Fe4Ni3Cu (space group I4/mmm)
functional: DFT (r2SCAN)
formation energy: 0.0 eV per atom